First-principles data

formula, space group, system, functional, remark, result
cubic iridium, "Fm3̄m, #225", bound vacancy–hydrogen pair, r2SCAN+rVV10 on rescaled r2SCAN geometries, not checked against measurements, log10 of the vacancies per host atom needed to trap half of the H (100 °C) -13.1; log10 of the vacancies per host atom needed to trap half of the H (400 °C) -7.4; log10 of the vacancies per host atom needed to trap half of the H (800 °C) -4.7
clean (110) surface of rutile-phase SnO₂ following HCl adsorption to a coverage of 3.1 molecules/nm², -, surface unit cell of 1.29 nm², r2SCAN+rVV10, from a provisional projection; sensitive to the slab's thickness, mean Cl-Sn ICOHP (added Cl bonded to 1 Sn) -5.03 eV; mean Cl-Sn bond order ICOBI (added Cl bonded to 1 Sn) 0.67
free-standing slab model of the (100) surface of polar orthorhombic Pmn2_1 HfO₂ containing 12 cation layers, -, "bare slab, Miller indices for a 3.4 × 5.1 × 3.8 Å cell", r2SCAN+rVV10, this method missed its lab check, "change from the bulk in the spacing between cation layers 1 and 2 (counted from the surface, mean of both faces) -20.8 %; change from the bulk in the spacing between cation layers 2 and 3 (counted from the surface, mean of both faces) 12.9 %; change from the bulk in the spacing between cation layers 3 and 4 (counted from the surface, mean of both faces) -6.3 %; change from the bulk in the spacing between cation layers 4 and 5 (counted from the surface, mean of both faces) 3.6 %; change from the bulk in the spacing between cation layers 5 and 6 (counted from the surface, mean of both faces) -2.3 %; change from the bulk in the spacing between cation layers 6 and 7 (counted from the surface, mean of both faces) 1.9 %"
amorphous InGaZnO4 of low density (5.24 g/cm³), -, "O atom (bonded to 1 In, 1 Ga and 1 Zn; 3.63 Å from the defect) at an O vacancy (charge 0; the missing O was bonded to 2 In and 2 Zn; nearest metals In at 1.8 Å, In at 2.2 Å, Zn at 2.5 Å and Zn at 2.6 Å)", r2SCAN, such values missed their lab check; a learned potential made the glass, quadrupole coupling C_Q of ¹⁷O 5.06 MHz; field-gradient asymmetry η 0.40
germanium, -, substitutional F atom, r2SCAN, -, "unpaired electrons (charge 0) 1; unpaired electrons (charge -1) 0.0; unpaired electrons (charge -3) 0.0; local moment on the F atom (charge 0, in its PAW sphere) 0.02 μB"
the aqueous equilibrium [TeO(OH)5]⁻ + H2O2 ⇌ [TeO(HO2)(OH)4]⁻ + H2O, -, "ligand, in any protonation state: peroxide", PBE0-D3(BJ)/SMD//B3LYP-D4 with no outer waters, "not checked against measurements, and ωB97M-V/SMD's mean absolute error on binding constants is 8.1 log units", log10 of the equilibrium constant at 25 °C 0.0
an isolated pair of neutral B atoms, -, "lowest electronic state found, relative to the separate atoms", scalar-relativistic LDA, not checked against measurements, interaction energy (0.6 Å apart) 49.92 eV; interaction energy (0.7 Å apart) 32.49 eV; interaction energy (0.8 Å apart) 20.73 eV; interaction energy (0.9 Å apart) 12.29 eV; interaction energy (1 Å apart) 6.541 eV; interaction energy (1.1 Å apart) 1.822 eV
gas-phase reaction Al(OiPr)3 + H2O → Al(OH)(OiPr)2 + iPrOH, -, -, CCSD(T)//PBE0-D3(BJ), not checked against measurements; the saddle lies below the separated products; the reactants first form a complex; the barrier from the reactants' complex may be much higher, "activation enthalpy at 298 K (one step, from separated reactants) -57.8 kJ/mol"
"freestanding (010)-oriented ZrO₂ thin film 2 cation layers thick, cut from the ferroelectric orthorhombic Pca2_1 phase", -, "c as the polar axis, lateral cell dimensions optimized, areas of the unrelaxed slab, no adsorbates", LDA on r2SCAN+rVV10 geometries, not checked against measurements, energy of the crystal that it was cut from relative to the bulk monoclinic (P21/c) phase 40.1 meV per cation
unimolecular decomposition of GeHF₂Cl(g) to GeHFCl(g) and F(g), -, -, PBE0-D3(BJ)//ωB97X-D3(BJ), not checked against measurements, bond dissociation energy at 0 K 5.20 eV
"EtNH2 adsorbed on Si(100)-(2×1), with one H on each dimer atom", -, "non-dissociative adsorption, θ = 0.85 nm⁻²", RPBE-D3//r2SCAN+rVV10, not checked against measurements, adsorption energy (negative if bound) -0.28 eV
"indium gallium oxide (amorphous, 3 In per 1 Ga)", -, "O vacancy (charge +1; the missing O was bonded to 2 In and 2 Ga; nearest metals Ga at 1.8 Å, Ga at 2.2 Å, In at 2.5 Å, In at 2.6 Å and In at 3.6 Å)", r2SCAN, not checked against measurements; a learned potential made the glass; it may ionize in a larger cell; this form is never the stable one in HSE06, "standard deviation of the whole ESR pattern from In, Ga and H hyperfine splittings 95.9 mT; standard deviation of the whole ESR pattern from In, Ga and H hyperfine splittings (without the nucleus that adds most) 33.4 mT; participation ratio of the spin (as a share of a cell of about 180 atoms) 0.035"
GaAs, F-43m, "ordered alloy with Al on 1 of 8 Ga sites, neutral Ga7AlAs8 cell of symmetry F-43m, in tension along [111], other stresses relaxed", r2SCAN, -, distance between the Ga-As neighbours that the load stretches most (at 12.5% tensile strain) 2.735 Å; distance between the Ga-As neighbours that the load stretches most (at 15% tensile strain) 2.832 Å; distance between the Ga-As neighbours that the load stretches most (at 17.5% tensile strain) 2.951 Å
one Rh atom on free-standing monolayer h-BN with a four-atom hole (one B and its three neighbours), -, -, RPBE on r2SCAN+rVV10 geometries, the same calculation in r2SCAN+rVV10 missed its lab check, "binding energy (at its deepest site, against the free atom, positive if bound) 3.71 eV; energy relative to an adatom on the pristine sheet (at its deepest site) -3.12 eV"
gaseous V(OH)4, -, name: tetrahydroxovanadium, ωB97X-D3(BJ), -, zero-point energy 1.477 eV
amorphous Al₂O₃ with 7.2 OH/nm², -, "reaction O-H* + Mo(MeCp)(CO)2(NO) → O-Mo(CO)2(NO)* + MeCpH (Mo(MeCp)(CO)2(NO) = dicarbonyl(methylcyclopentadienyl)(nitrosyl)molybdenum) at a full inhibitor layer of acetic acid (bound by AcOH + OH* → C2H3O2* + H2O; 5.4 per nm²), less one molecule per cell,, 1.11 nm² surface unit cell", HSE06-D3(BJ)//r2SCAN+rVV10, not checked against measurements; a higher saddle may lie on the way; an unconfirmed saddle; one patch of a glass that a learned potential made; the reference layer relaxed to a lower form; the slab has a lower form, "transition-state energy (relative to the separated reactants) 2.15 eV; activation barrier (from the adsorbed state) 3.12 eV; shift of the transition-state energy by the inhibitor (inhibited less uninhibited surface, each at its best site) 1.95 eV"
the gas-phase dissociative electron attachment e⁻ + SnEtCl2 → SnEtCl⁻ + Cl, -, -, r2SCAN-D4//ωB97X-D3(BJ), not checked against measurements, thermochemical threshold energy at 0 K 1.49 eV
gas-phase dissociative ionization e⁻ + AuMe → Au⁺ + CH3 + 2 e⁻, -, -, B2GP-PLYP-D3(BJ)//ωB97X-D3(BJ), not checked against measurements, thermochemical threshold energy at 0 K 11.87 eV
bare Mo(110), -, "reaction Mo(PhEt)2 → Mo(PhEt)* + PhEt* (Mo(PhEt)2 = bis(ethylbenzene)molybdenum) at a full inhibitor layer of butylphosphonic acid (bound by BuPO3H2 → PC4H10O3* + ½ H2; 5.9 per nm²), less one molecule per cell,, 1.54 nm² cell", optB88-vdW//r2SCAN+rVV10, "not checked against measurements; a structure isn't fully relaxed; a surface atom is drawn up, over an unknown barrier; from a constrained structure, not a true saddle; its electronic state is in doubt; the inhibitors move aside, over an unknown barrier; the reference layer relaxed to a lower form", "transition-state energy (relative to the separated reactants) 7.92 eV; activation barrier (from the adsorbed state) 8.68 eV; shift of the transition-state energy by the inhibitor (inhibited less uninhibited surface, each at its best site) 10.85 eV"
reaction Co(iPr-amd)* → Co* + iPr-amd* on Co/Si-terminated CoSi(100), -, "iPr-amd: N,N'-diisopropylacetamidinate", rev-vdW-DF2, DFT didn't follow the whole path, Co-N distance in the transition state (breaking bond) 2.79 Å; magnitude of the transition state's imaginary frequency (rigid slab) 86 cm-1; net Bader charge on the adsorbate in the transition state -0.43 e; zero-point correction to the forward barrier -0.04 eV
an uncharged 180° domain wall in an NbOI2-type monolayer of NbOCl2, -, "started within a pair of chains, two walls per 2 cells", r2SCAN+rVV10, "not checked against measurements; the wall may be at a saddle, and functionals differ widely", wall energy (negative if stripes are preferred) 1.03 meV/Å; peak polar displacement between the walls as a share of the uniform layer's 0.96
surface step SiH₂I₂(ads) → SiH₂I(ads) + I(ads) on CsCl-structured RuSi(110) with mixed Ru/Si termination, -, -, rev-vdW-DF2, not checked against measurements, reaction energy (each species adsorbed separately) -0.68 eV
gas-phase reaction GeMe3(NEt2) → GeMe3(NHEt) + C2H4, -, -, r2SCAN-D4//PBE0-D3(BJ), not checked against measurements, activation enthalpy at 298 K (one step) 247.5 kJ/mol
tetragonal (P42/nmc) Hf0.5Zr0.5O2 with Eu on 6.25% of the cation sites and compensating vacancies on 1.56% of the O sites, -, "stress-free, one quasi-random Hf15Zr15Eu2O63 cell", r2SCAN+rVV10, -, density 8.252 g/cm³; effective polar phonon frequency 213 cm-1